First-principles data

compound, space group, functional, atomic volume [Å³/atom]
rhombohedral TaHSe2, #160, optB86b-vdW, 17
ScTi3N4, I4/mmm, r²SCAN, 10
triclinic Nb3Ba4KS12, #2, r²SCAN, 32
Nb2PI2, P-3m1, r2SCAN+rVV10, 25
Tc3Al, P4/mmm, r²SCAN, 14
hexagonal CdTi2C, #194, r²SCAN, 15
orthorhombic VAlO4, #35, r2SCAN+rVV10, 9
monoclinic TaRb3O4, #8, r²SCAN, 24
monoclinic Ba2O2F2, #12, r2SCAN+rVV10, 18
cubic Ru2Sc, #227, r²SCAN, 16
chalcopyrite CdSnAs2, I-42d, r²SCAN, 28
HoBiThO2, I4mm, PBEsol, 20